Simulation summary

With rev-vdW-DF2, we obtain for the band of the O-H stretch of weakly hydrogen-bonded OH bonded to Si (the highest in wavenumber of 3 such; one mode per cell) at the reacting site after the step Hf-O-H* + HfCl4 → Hf-O-HfCl3* + HCl (earlier: HfCl4 binds at O-H and loses Cl as HCl, then H2O replaces the grafted group's Cl with OH, releasing HCl (three times)) on α-cristobalite SiO2(101) surface with 4.9 single silanol groups per nm² (in-plane cell area of 1.6 nm²) (remark: such values missed their lab check in r2SCAN+rVV10; the product may have lower forms) a harmonic normal-mode frequency of 3600 cm⁻¹.